Calculated properties

Crystal, Symmetry, Case, Method, Remark, Result
CaPo, Fm-3m, -, DFT-r2SCAN, -, longitudinal speed of sound in a polycrystal 3.347 km/s; transverse speed of sound in a polycrystal 1.972 km/s; elastic Debye temperature 198.9 K
Ta2MoAlN2, P4/nmm, "zinc dopant on an aluminum site, 1 in 8", DFT-PBEsol, -, density of states within about 0.4 eV of the Fermi level 0.305 states/eV per atom
(010)-oriented La2Fe2Al2C surface, C2/m, 6.3 Å film, BEEF-vdW, -, calculated band gap 0.00 eV
TiTa3Nb2C3, P3m1, -, OFR2, -, density of states within about 0.4 eV of the Fermi level 0.504 states/eV per atom
SnTeS4, C2/m, "freestanding sheet, 2 layers", r²SCAN+D3(BJ)-ATM+SOC, -, ionization energy 6.00 eV
Cs2InBiI6, R-3, "antimony dopant on a bismuth site, 1 in 4", PET-OMat-S (machine-learned potential), -, substitution energy 0.35 eV
Ba2NiF6, P-3m1, "(0001) surface, 9.0 Å film", DFT-HSE06, -, calculated band gap 5.87 eV
(10-10)-oriented Ca2MgAg3 surface, P-3m1, 13.0 Å film, BEEF-vdW, doubtful: it includes the strain energy of another functional's geometry, surface energy 0.72 J/m2
TaCu5, P4/mmm, -, EAM (force field), -, bulk modulus 125 GPa
Rh3In4, R-3m, "neutral native indium interstitial, 28-atom cell, Rh-rich", PET-OMat-S (machine-learned potential), -, formation energy 1.88 eV
MgVO3, Cmcm, "(010) surface, 5.1 Å film", r²SCAN+rVV10, -, net magnetic moment 0.20 μB/atom
Cu4MnSe4, I-42m, -, DFT-PBEsol, -, elastic constant C13 62.16 GPa; elastic constant C33 109.5 GPa; elastic constant C44 30.31 GPa; largest spin moment on one atom 3.221 μB; Poisson's ratio (Hill average) 0.339; longitudinal speed of sound in a polycrystal 4.237 km/s
(010)-oriented InAu2SnBi surface, C2/m, 8.9 Å film, DFT-r2SCAN, -, surface energy 0.51 J/m2
ordered Sc0.5Al0.5N, R3m, "neutral nitrogen vacancy (next to 3 Al and 1 Sc), 32-atom cell", DFT-HSE06, doubtful, net spin moment of the cell 0.500 μB; largest spin moment on one atom 0.065 μB
A15 Mo3Sn, Pm-3n, "Ta substituting for Mo, 1 in 24", DFT-r2SCAN, -, density of states within about 0.4 eV of the Fermi level 0.544 states/eV per atom
ordered Hf0.25Zr0.75O2, I-42m, "neutral interstitial lithium, 24-atom cell", DD-r²SCANH, "doubtful: a hybrid seldom loses a moment, so this one has probably kept a false state from its start", calculated widest gap near the Fermi level 5.168 eV; calculated gap between filled and empty levels 0.000 eV; net spin moment of the cell 0.000 μB; largest spin moment on one atom 0.000 μB
Ta3W2Mo2, P-1, "(001) surface, 11.9 Å film", DFT-HSE06, -, density of states within about 0.2 eV of the Fermi level 0.564 states/eV per atom
fluorite-type platinum dialuminide, Fm-3m, "gallium dopant on a platinum site, 1 in 16", r²SCAN+rVV10, doubtful, substitution energy 2.15 eV
Cs3Ag3P2, R-3m, -, DFT-HSE06, -, volume 32.5 Å³/atom
(100)-oriented ordered CdS0.2Te0.8 surface, I-4m2, 4.5 Å film, DFT-HSE06, -, calculated band gap 2.41 eV
(11-20)-oriented NaIBr2 surface, P63/mmc, 6.9 Å film, r²SCAN+D3(BJ), -, electron affinity 4.35 eV
(010)-oriented Pd3Ag2Sn surface, Cmmm, 12.3 Å film, r²SCAN+SOC, -, calculated band gap 0.00 eV
(010)-oriented Ag2SnSSe2 surface, Cmc21, 3.6 Å film, DFT (LDA), doubtful: it includes the strain energy of another functional's geometry, surface energy 0.37 J/m2
Pb8Se3Te4S, Pm, -, DFT-r2SCAN, -, onset of strong absorption (10 per μm) 1.565 eV; reflectance at 589 nm 56.38 %; refractive index at 589 nm 6.104; extinction coefficient at 589 nm 2.347; refractive index at 193 nm 1.075; extinction coefficient at 193 nm 1.386
In2SnO5, Cmcm, -, DFT-HSE06, -, formation energy -1.61 eV/atom
La7Bi2SbN2, I4/mmm, "neutral interstitial oxygen, 24-atom cell", SCAN+rVV10, -, density of states within about 0.4 eV of the Fermi level 0.634 states/eV per atom
Sc2HfIr2, P-3m1, -, DFT-PBEsol, -, density of states within about 0.2 eV of the Fermi level 0.585 states/eV per atom; shear modulus (Hill average) 56.38 GPa; Young's modulus (Hill average) 149.8 GPa; elastic constant C11 227.2 GPa; elastic constant C12 110.0 GPa; elastic constant C13 114.2 GPa
Mg3VRh4, P4/mmm, -, DFT-PBEsol, -, net magnetic moment 0.02 μB/atom
(001)-oriented Sc2Mo2C3 surface, C2/m, 5.2 Å film, TASK, -, work function 4.07 eV
YScAgIn, F-43m, -, vdW-DF3-opt1, -, density of states within about 0.4 eV of the Fermi level 0.880 states/eV per atom
Zr10IrSb5, C2, "scandium dopant on a zirconium site (site 4 of 6), 1 in 20", DFT-r2SCAN, -, lattice constant a 12.48 Å; lattice constant b 11.15 Å; lattice constant c 5.611 Å; mean distance from the doped site to its 15 nearest neighbours 3.314 Å; change in volume per atom 0.090 %
(110)-oriented VIr2Zn surface, P4/mmm, 3.9 Å film, rev-vdW-DF2, -, density of states within about 0.2 eV of the Fermi level 0.768 states/eV per atom